Simulation summary

Ca2CuF8 in No. 12
functional: PBEsol+D3(BJ)
magnetic moment: 0.00 μB per atom

BaMn2Bi2 (101) in No. 139, 12.9-Å-thick slab
functional: DFT (PBEsol)
remark: not the ground state
magnetic moment: 1.20 μB per atom

TaVPt4Ni2 in No. 21
functional: DFT (PBEsol)
magnetic moment: 0.05 μB per atom

Hf5Co4Zn (110) in No. 123, 8.9-Å-thick slab
functional: DFT (r2SCAN)
magnetic moment: 0.18 μB per atom

VCo6Ge6 in P6/mmm
functional: DFT (PBEsol)
magnetic moment: 0.09 μB per atom

MnNiSe2 in P-3m1, (10-10) surface, 12.6 Å film
functional: hybrid DFT (HSE06)
remark: doubtful
magnetic moment: 0.75 μB per atom

sodium copper trifluoride (NaCuF3) in No. 62, (001) surface plane, 8.1-Å-thick slab
functional: HSE12s
magnetic moment: 0.20 μB per atom

MnRuNiGa in F-43m
functional: DFT (r2SCAN)
magnetic moment: 1.03 μB per atom

K2VCl3F (010) in No. 71, 7.3-Å-thick slab
functional: DFT (PBEsol)
remark: not the ground state
magnetic moment: 0.43 μB per atom

MnFeAu4Pd3 in Cm
functional: HSE03
magnetic moment: 0.94 μB per atom

MnNi2Cu in No. 139
functional: hybrid DFT (HSE06)
magnetic moment: 1.23 μB per atom

TaV2N (001) in No. 12, 8.4-Å-thick slab
functional: DFT-LDA
magnetic moment: 0.13 μB per atom

HfZrVS6 in No. 8
functional: HSEsol
magnetic moment: 0.11 μB per atom

CrAl2, (001)-oriented film, roughly 12 Å in thickness, outermost Al sites occupied by Mg
functional: hybrid DFT (HSE06)
magnetic moment: 1.13 μB per atom

TbNi2P2 (100) in No. 139, 7.7-Å-thick slab
functional: DFT (PBEsol)
magnetic moment: 1.19 μB per atom

KRuPb2O6 (010) in No. 14, 12.5-Å-thick slab
functional: DFT (PBEsol)
magnetic moment: 0.11 μB per atom

HfMo2Ti2S5Se5 in No. 8
functional: BEEF-vdW
remark: doubtful
magnetic moment: 0.01 μB per atom

PtNi3 (11-20) in No. 166, 6.5-Å-thick slab
functional: DFT (PBEsol)
magnetic moment: 0.64 μB per atom

silver ferrite (AgFeO2) in No. 15, (001) surface plane, 9.9-Å-thick slab
functional: DFT (PBEsol)
magnetic moment: 0.51 μB per atom

MnFe2Ni2 in R-3m, (0001) surface, 12.0 Å film
functional: r2SCAN+rVV10
magnetic moment: 2.27 μB per atom

La3MnFeSb3O14 in R-3m
functional: DFT (r2SCAN)
magnetic moment: 0.41 μB per atom

BaSr2CrF8 (110) in No. 2, 7.1-Å-thick slab
functional: r2SCAN+rVV10
magnetic moment: 0.33 μB per atom

chromium sulfide chloride (CrSCl) in No. 156, 2D form, 2L
functional: DFT-LDA
magnetic moment: 1.00 μB per atom

TaCo2Ni in I-4m2, (100) surface, 5.4 Å film
functional: DFT (r2SCAN)
magnetic moment: 0.70 μB per atom

Pu3Ga in Pm-3m, (111) surface, 5.1 Å film
functional: PBEsol+SOC
remark: not the ground state
magnetic moment: 3.86 μB per atom

ScAu, (110) film, about 14 Å thick, with Mn for the outermost Sc
functional: MS-PBEl
magnetic moment: 0.79 μB per atom

1T''-vanadium ditelluride, 2D form, 2L
functional: HSE03
magnetic moment: 0.50 μB per atom

PtNi2 (010) in No. 12, 3.7-Å-thick slab
functional: DFT (r2SCAN)
magnetic moment: 0.73 μB per atom

MgFe6Ge4 (0001) in No. 166, 6.5-Å-thick slab
functional: DFT (r2SCAN)
magnetic moment: 1.42 μB per atom

CmAs in Fm-3m
functional: HISS
magnetic moment: 3.50 μB per atom

Al2V2O7 (001) in No. 15, 14.5-Å-thick slab
functional: DFT (r2SCAN)
magnetic moment: 0.18 μB per atom

TaWIr3Co3 in No. 38
functional: DFT-LDA
magnetic moment: 0.00 μB per atom